| formula | symmetry | functional | remark | formation energy from the elements [eV/atom] |
|---|---|---|---|---|
| NbTa2Ge2Si4 | Fmm2 | vdW-DF3-opt1 | - | -0.3 |
| CoRh₃Bi₄S₄ | R3 | rSCAN | doubtful: it includes the strain energy of another functional's geometry | -0.4 |
| Ti2CdBr4 | C2/m | LDA | doubtful: it includes the strain energy of another functional's geometry | -1.2 |
| Ga₃O | P6₃22 | MACE-MPA-0 (machine-learned potential) | - | -0.4 |